Calculated properties

With WC, we obtain for SrCaNI (space group R3̄m) (remark: doubtful) a m_e* of 0.25 m0.
With DFT (PBEsol), we obtain for Ir₂TiAl₄ (space group R3̄m) a formation energy of -0.79 eV atom⁻¹.
With DFT (PBEsol), we obtain for LiZrIrSn (space group F4̄3m) a hole eff. mass (directional harmonic avg.) of 0.656 m0, a Hill-averaged shear modulus G_H of 78.44 GPa, an isotropic Young's modulus in the Voigt–Reuss–Hill (VRH) scheme of 200.7 GPa, a second-order elastic constant C11 of 219.6 GPa and a second-order elastic constant C12 of 117.5 GPa.
With SevenNet-0 (machine-learned potential), we obtain for HfSiC₂ (space group R3m) a lowest zone-center optical phonon frequency (negative if imaginary) of 139.1 cm-1.
Calculations on InB₃Sb₄ (space group P4̄m2) with MACE-MPA-0 (machine-learned potential) (remark: doubtful: it relaxed to a cell whose proportions differ from the given one's by over 8%) yield a second-order elastic constant C44 of 19.47 GPa, a Hill-averaged Poisson ratio of 0.369, a Vickers hardness (empirical model) of 3.568 GPa, a polycrystalline P-wave velocity of 4.347 km s⁻¹, a polycrystalline shear wave velocity of 1.982 km s⁻¹ and a Debye temperature from elastic constants of 237.8 K.
With r2SCAN meta-GGA, we obtain for SiGe3 (space group R3m) (+3% biaxial strain in the (0001) plane) a lowest zone-center optical phonon frequency (negative if imaginary) of 58.54 cm-1.
Calculations on In₂Ga₃P₄Sb (space group R3m) (+1.6% biaxial strain parallel to (0001), zero out-of-plane strain) with SOGGA (remark: without LO-TO splitting) yield a maximum zone-center phonon frequency (no LO-TO splitting) of 353 cm-1.
With PET-OMat-S (machine-learned potential), we obtain for Li₅NBr₂ (space group Immm) ([010], [100] shear strain component = +2.25%) an elastic strain energy of 0.581 meV atom⁻¹ and a shear stress of 0.483 GPa.